Computed values

Crystal, Space group, Method, Ionisation energy of a hydrogen-like donor [meV], Hydrogenic donor radius [Å], Static dielectric constant for point-charge screening
CaGa2S4, Cccm, r2SCAN meta-GGA, 77.2, 9.0, 10.6
chalcopyrite CdGeP2, -, r2SCAN meta-GGA, 8.3, 65.5, 13.2
CdGa2Se2S2, C2, r²SCAN+rVV10, 34.6, 22.4, 9.3
Ga2SSi, P-4m2, r²SCAN+rVV10, 16.4, 31.9, 13.8
chalcopyrite As2MgSn, -, r²SCAN+rVV10, 9.0, 67.2, 12.0
HgLi2Se4Sn, Pc, r²SCAN+rVV10, 37.5, 19.1, 10.2
orthorhombic SrSnO3, Pnma, r2SCAN meta-GGA, 26.1, 17.1, 15.9
KO2Sb, C2/c, r2SCAN meta-GGA, 150.8, 5.51, 9.2
AgInTe4Zn2, I-42m, r²SCAN+rVV10, 10.4, 61.7, 11.2
O6Ra3Tm2, I4/mmm, r2SCAN meta-GGA, 134.0, 3.1, 20.4
PbFCl-type OSZr, -, r2SCAN meta-GGA, 14.5, 22.6, 21.8
BaF5Ga, P2_12_12_1, r2SCAN meta-GGA, 212.4, 4.6, 9.0
GaNaP, C2/m, r²SCAN+rVV10, 16.3, 32.1, 13.7
CdMgSe2, P-4m2, r²SCAN+rVV10, 38.9, 23.1, 8.0
AgGaO4Zn2, Pmn2_1, r2SCAN meta-GGA, 33.4, 22.3, 9.6
CdSe2Zn, P-4m2, r2SCAN meta-GGA, 16.0, 45.1, 9.9
HgMg2Se3, Cmc2_1, r2SCAN meta-GGA, 31.0, 23.5, 10.0
cubic AlAs, -, r2SCAN meta-GGA, 47.6, 14.6, 10.2
Se3TeZn4, P-43m, r²SCAN+rVV10, 19.5, 38.0, 9.7
AlSbTeZn, R3m, r²SCAN+rVV10, 17.1, 38.1, 11.1
GeMgS4Zn, I-4, r2SCAN meta-GGA, 71.8, 13.0, 7.8
Na2AuSb, Cmcm, r²SCAN+rVV10, 13.6, 26.6, 19.6
HfO4Sn, P2/c, r2SCAN meta-GGA, 35.5, 12.3, 16.1
AgGaIn4Se8, P-42m, r²SCAN+rVV10, 16.6, 39.6, 11.0